{"compound": "a-InGaZnO4 obtained at a quenching rate of 270 K ps⁻¹", "system": "O atom (neighbours Zn at 1.86 Å (which has 3 O), Ga at 1.88 Å (3 O), Zn at 1.93 Å (4 O); 2.49 Å from the defect) at an O vacancy (charge +1; the missing O was bonded to 1 Ga and 2 Zn; nearest metals Ga at 1.6 Å, Zn at 2.0 Å, Zn at 2.4 Å, Ga at 2.7 Å and Ga at 2.7 Å)", "method": "LAK on r2SCAN geometries", "remark": "not checked against measurements; a learned potential made the glass; this form is never the stable one in HSE06", "Fermi contact coupling A_iso of ¹⁷O [MHz]": -80.0, "smallest-magnitude principal value of the ¹⁷O hyperfine tensor [MHz]": -68.0, "intermediate-magnitude principal value of the ¹⁷O hyperfine tensor [MHz]": -68.0, "largest-magnitude ¹⁷O A-tensor principal component [MHz]": -104}